Computed values

Formula; Space group; Functional; Electron density of states mass [m_e]; Effective density of conduction states at 300 K [per cm³]; Distance to the next conduction band of its spin [eV]; Distance to the conduction bottom of the other spin [eV]; Hole mass [m_e]; Hole density of states mass [m_e]
monoclinic Br8PuTl2U; P2/m; r2SCAN+U; 8.9; 6.7e+20; 0.14; 1.75; 24; 7.4